Calculations on C54 Ge$_{2}$Ti with r²SCAN yield an E$_{f}$ of -0.4 eV/atom.
Calculations on MgB7 [Imma] with BEEF-vdW yield an E$_{f}$ of -0.1 eV/atom.
Calculations on the cadmium mercury zinc sulfide Cd$_{3}$Hg$_{2}$Zn$_{2}$S$_{7}$ [R3m] with GGA-PBEsol yield an E$_{f}$ of -0.5 eV/atom.
With GGA-PBEsol, we obtain for Ti4InAg5Al6 [Fmmm] an E$_{f}$ of -0.2 eV/atom.
With r²SCAN+rVV10, we obtain for Fe2Co5Si [Pbam] (remark: doubtful: it includes the strain energy of another functional's geometry) an E$_{f}$ of -0.2 eV/atom.
Calculations on AsMg$_{4}$NSb [Cmcm] with vdW-DF3-opt2 (remark: doubtful: it includes the strain energy of another functional's geometry) yield an E$_{f}$ of -0.6 eV/atom.
Calculations on Sc6Te3S2 [C2] with vdW-DF-cx (remark: doubtful: it includes the strain energy of another functional's geometry) yield an E$_{f}$ of -1.3 eV/atom.
Calculations on Sr2MgBiP [Cmc21] with GGA-PBEsol yield an E$_{f}$ of -0.9 eV/atom.
Calculations on the Sr-Ca-Ga compound SrCaGa$_{2}$ [Amm2] with MS-PBEl (remark: doubtful: it includes the strain energy of another functional's geometry) yield an E$_{f}$ of -0.4 eV/atom.
Calculations on the Sc-Ru-Bi compound Sc$_{2}$RuBi [P4/mmm] with OFR2 (remark: doubtful: it includes the strain energy of another functional's geometry) yield an E$_{f}$ of -0.6 eV/atom.
With BEEF-vdW, we obtain for the Mn-Pt-Al compound MnPt$_{2}$Al$_{4}$ [R$\bar{3}$m] (remark: doubtful: it includes the strain energy of another functional's geometry) an E$_{f}$ of -0.7 eV/atom.
With r²SCAN+D3(BJ), we obtain for the cadmium telluride CdTe [Pbca] (remark: doubtful: it includes the strain energy of another functional's geometry) an E$_{f}$ of -0.5 eV/atom. In experiments on CdTe (zincblende, F-43m), the formation enthalpy is -22.1 kcal/mol, or -0.479 eV/atom.
Calculations on a two-dimensional structure of vanadium tin selenide VSn$_{2}$Se$_{6}$ [R$\bar{3}$] (1 ML) with HSE06+D3(BJ) (remark: not the ground state; doubtful: it includes the strain energy of another functional's geometry) yield an E$_{f}$ of -0.3 eV/atom.
Calculations on the barium gallium germanide Ba$_{2}$Ga$_{3}$Ge [P6/mmm] with vdW-DF-C09 (remark: doubtful: it includes the strain energy of another functional's geometry) yield an E$_{f}$ of -0.6 eV/atom.
Calculations on Y5ScN6 [C2/m] with PET-OMat-S+D3(BJ) (machine-learned potential) yield an E$_{f}$ of -1.9 eV/atom.
Calculations on the V-Mo compound V$_{3}$Mo$_{8}$ [C2/m] with r²SCAN yield an E$_{f}$ of -0.1 eV/atom.
Calculations on Ac$_{2}$Cu$_{2}$O$_{2}$SSe [Imma] with HSE06 yield an E$_{f}$ of -2.2 eV/atom.
With TM, we obtain for V2W3Sn [Cmmm] (remark: doubtful: it includes the strain energy of another functional's geometry) an E$_{f}$ of 0.1 eV/atom.
Calculations on Hg$_{5}$MgSeTe$_{5}$ [Cm] with r²SCAN+D3(BJ) yield an E$_{f}$ of -0.3 eV/atom.
With r²SCAN, we obtain for the silver aluminum gallium sulfide Ag$_{3}$Al$_{2}$GaS$_{6}$ [P31m] an E$_{f}$ of -0.7 eV/atom.
Calculations on Hf2Zr2Zn2In5 [Pm] with r²SCAN+SOC yield an E$_{f}$ of -0.3 eV/atom.
With LAK, we obtain for β-tridymite O$_{2}$Si (remark: doubtful: it includes the strain energy of another functional's geometry) an E$_{f}$ of -3.0 eV/atom. As measured, O2Si (α-tridymite) has a formation enthalpy of -909.06 kJ/mol (298 K).
Calculations on HfS$_{4}$Se$_{2}$Sn$_{2}$ [C2/m] with PET-OMat-S+D3(BJ) (machine-learned potential) yield an E$_{f}$ of -0.8 eV/atom.
Calculations on the Mo-Ru-Al compound MoRu$_{6}$Al$_{5}$ [Immm] with LDA (remark: doubtful: it includes the strain energy of another functional's geometry) yield an E$_{f}$ of -0.6 eV/atom.